Calculated properties

r2SCAN+rVV10 predicts that Bi$_2$Cd in P2$_1$/c has a D$_{calc}$ of 9.60 g/cc, a cohesion energy of 2.07 eV per atom and an electronic density of states at the Fermi level N(E$_F$) of 0.45 per eV per atom.
DFT (r2SCAN) predicts that LaAsO in P2$_1$/m has a D$_{calc}$ of 5.82 g/cc, an energy relative to the most stable decomposition products of 4 meV atom⁻¹, a cohesion energy of 5.74 eV per atom and an electronic density of states at the Fermi level N(E$_F$) of 0.10 per eV per atom.
DFT (r2SCAN) gives BiSbS$_3$ in C2/m a D$_{calc}$ of 5.17 g/cc, an energy relative to the most stable decomposition products of 33 meV atom⁻¹ and a cohesion energy of 3.07 eV per atom.
DFT (r2SCAN) gives WTa$_8$ in P$\bar{3}$1m a D$_{calc}$ of 16.94 g/cc, an energy relative to the most stable decomposition products of 18 meV atom⁻¹, a cohesion energy of 7.97 eV per atom and an electronic density of states at the Fermi level N(E$_F$) of 1.09 per eV per atom.
r2SCAN+rVV10 predicts that Y$_3$Se$_4$ in C2/m has a D$_{calc}$ of 5.14 g/cc, an energy relative to the most stable decomposition products of -6 meV atom⁻¹, a cohesion energy of 5.59 eV per atom and an electronic density of states at the Fermi level N(E$_F$) of 0.27 per eV per atom.
DFT (r2SCAN) gives Nb$_3$Ta$_5$Al$_8$Na$_{16}$O$_{40}$ in P1 a D$_{calc}$ of 4.63 g/cc, an energy relative to the most stable decomposition products of 22 meV atom⁻¹ and a cohesion energy of 5.84 eV per atom.
rev-vdW-DF2 predicts that Zr$_2$As$_3$Se$_7$ in P2$_1$/m (ISPIN = 1) has a D$_{calc}$ of 5.37 g/cc and an electronic density of states at the Fermi level N(E$_F$) of 0.373 per eV per atom.
In the lab, Lu2SiO5 (C2/c) shows a density of 7.35 g/cm³ (single crystal). DFT (r2SCAN) gives X2-Lu2SiO5 in C2/c a D$_{calc}$ of 7.42 g/cc, an energy relative to the most stable decomposition products of -10 meV atom⁻¹ and a cohesion energy of 7.06 eV per atom.
r2SCAN+rVV10 predicts that ordered CaTe$_{0.5}$Se$_{0.5}$ in R$\bar{3}$m has a D$_{calc}$ of 4.14 g/cc, an energy relative to the most stable decomposition products of 21 meV atom⁻¹ and a cohesion energy of 4.51 eV per atom.
DFT-PBEsol predicts that Lu3Mg2N4 in R-3m has a D$_{calc}$ of 9.20 g/cc, an energy relative to the most stable decomposition products of 135 meV atom⁻¹ and an electronic density of states at the Fermi level N(E$_F$) of 0.10 per eV per atom.
DFT (r2SCAN) predicts that BiSbO$_3$ in P4$_1$ has a D$_{calc}$ of 7.83 g/cc and a cohesion energy of 4.01 eV per atom.
DFT-PBEsol predicts that TiZr$_3$Zn$_4$N$_8$ in P3m1 has a D$_{calc}$ of 6.17 g/cc and an energy relative to the most stable decomposition products of 22 meV atom⁻¹.
DFT (r2SCAN) gives Be$_2$H$_2$Se in I$\bar{4}$2d a D$_{calc}$ of 3.07 g/cc, an energy relative to the most stable decomposition products of 78 meV atom⁻¹ and a cohesion energy of 3.31 eV per atom.
r2SCAN+rVV10 gives LiGeNbO$_5$ in P2$_1$/c a D$_{calc}$ of 4.18 g/cc, an energy relative to the most stable decomposition products of 39 meV atom⁻¹ and a cohesion energy of 5.78 eV per atom.
hybrid DFT (HSE06) gives Zr2MoN4 in Pnma a D$_{calc}$ of 6.95 g/cc and an energy relative to the most stable decomposition products of 158 meV atom⁻¹.
DFT (r2SCAN) gives CsZn2SnP3 in Ama2 a D$_{calc}$ of 4.63 g/cc and a cohesion energy of 2.82 eV per atom.
DFT (r2SCAN) gives Sc$_4$PdBaNa$_2$K$_6$O$_{12}$ in P$\bar{1}$ a D$_{calc}$ of 3.85 g/cc, an energy relative to the most stable decomposition products of 79 meV atom⁻¹ and a cohesion energy of 4.83 eV per atom.
DFT-PBEsol predicts that ZrInY$_2$N$_2$ in P6$_3$/mmc has a D$_{calc}$ of 6.62 g/cc, an energy relative to the most stable decomposition products of 53 meV atom⁻¹ and an electronic density of states at the Fermi level N(E$_F$) of 0.28 per eV per atom.
DFT (r2SCAN) gives Zn$_2$Ag$_6$Si in P$\bar{6}$2m a D$_{calc}$ of 9.21 g/cc, an energy relative to the most stable decomposition products of 66 meV atom⁻¹, a cohesion energy of 2.72 eV per atom and an electronic density of states at the Fermi level N(E$_F$) of 0.22 per eV per atom.
DFT (r2SCAN) predicts that Sr2AlSiBO7 in P21 has a D$_{calc}$ of 3.97 g/cc, an energy relative to the most stable decomposition products of 8 meV atom⁻¹ and a cohesion energy of 6.35 eV per atom.
DFT (r2SCAN) gives Dy$_3$O$_4$F in R$\bar{3}$m a D$_{calc}$ of 8.93 g/cc and an energy relative to the most stable decomposition products of 35 meV atom⁻¹.
r2SCAN+rVV10 predicts that SrN$_2$H$_6$Te in C2/c has a D$_{calc}$ of 3.07 g/cc, an energy relative to the most stable decomposition products of 27 meV atom⁻¹ and a cohesion energy of 3.48 eV per atom.
DFT (r2SCAN) gives Al$_2$Pt$_5$O$_4$ in P3m1 a D$_{calc}$ of 13.91 g/cc, an energy relative to the most stable decomposition products of 44 meV atom⁻¹ and an electronic density of states at the Fermi level N(E$_F$) of 0.42 per eV per atom.
DFT (r2SCAN) gives Ge$_2$Mo$_2$N$_5$ in R3m a D$_{calc}$ of 6.72 g/cc, an energy relative to the most stable decomposition products of 57 meV atom⁻¹, a cohesion energy of 5.09 eV per atom and an electronic density of states at the Fermi level N(E$_F$) of 0.12 per eV per atom.
DFT (r2SCAN) predicts that Hf$_2$B$_2$N in P$\bar{6}$m2 has a D$_{calc}$ of 12.25 g/cc, an energy relative to the most stable decomposition products of 68 meV atom⁻¹, a cohesion energy of 7.32 eV per atom and an electronic density of states at the Fermi level N(E$_F$) of 0.27 per eV per atom.
optB86b-vdW predicts that InTl$_2$ in P6$_3$/mmc has a D$_{calc}$ of 10.07 g/cc, an energy relative to the most stable decomposition products of 8 meV atom⁻¹ and an electronic density of states at the Fermi level N(E$_F$) of 0.44 per eV per atom.
r2SCAN+rVV10 gives Hg4ZnAs2Br4 in I-4 a D$_{calc}$ of 6.16 g/cc, an energy relative to the most stable decomposition products of 13 meV atom⁻¹ and a cohesion energy of 1.98 eV per atom.
DFT (r2SCAN) gives Rb$_2$SiO$_3$ (rubidium metasilicate) in P6$_3$/m a D$_{calc}$ of 2.80 g/cc, an energy relative to the most stable decomposition products of 166 meV atom⁻¹ and a cohesion energy of 4.78 eV per atom.
DFT (r2SCAN) predicts that tetragonal BaSm<sub>2</sub>PtO<sub>5</sub> in P4/mbm has a D$_{calc}$ of 8.96 g/cc and an energy relative to the most stable decomposition products of -33 meV atom⁻¹.
DFT (r2SCAN) gives half-Heusler BiNiLu a D$_{calc}$ of 11.44 g/cc, an energy relative to the most stable decomposition products of -71 meV atom⁻¹ and a cohesion energy of 4.42 eV per atom.
DFT (r2SCAN) predicts that Ca2N in R-3m has a D$_{calc}$ of 2.18 g/cc, an energy relative to the most stable decomposition products of -80 meV atom⁻¹, a cohesion energy of 3.89 eV per atom and an electronic density of states at the Fermi level N(E$_F$) of 0.26 per eV per atom.
r2SCAN+rVV10 predicts that ZnGa3HfN5 in R3m has a D$_{calc}$ of 7.50 g/cc, an energy relative to the most stable decomposition products of 8 meV atom⁻¹ and a cohesion energy of 5.06 eV per atom.